Computed values

When AgCuNiSn (Pmn21) is calculated with MACE-MPA-0 (machine-learned potential), the lowest Γ-point phonon frequency excluding acoustic modes (imaginary reported as negative) is 58.39 cm⁻¹.
We ran DFT-PBE on a neutral Ga vacancy (site 3 of 3) in ordered In$_{0.5}$Ga$_{0.5}$P$_{0.5}$Sb$_{0.5}$ (P3m1) (36-site supercell) and found that its mean outward relaxation of the nearest neighbours around the defect is 0.090 angstrom and its largest host-atom relaxation distance is 0.405 angstrom.